When BeMgSi₃C₄ [P3m1] is calculated with DFT (PBE), the ΔEf is -0.1 eV per atom.
We ran HSEsol on lautite (CuAsS) and found that its calculated smallest valence-to-conduction band separation at the same k-point is 0.83 eV, its density is 4.98 g/cc and its formation energy ΔEcp relative to the most competing phases is -41 meV per atom. In the lab, CuAsS (lautite, Pna21) shows a density of 4.9 g/cm³.